Simulation summary

According to r²SCAN+rVV10, MnAl2Te4 (Pnma, orthorhombic) has a mean atomic volume of 29.1 A^3/atom.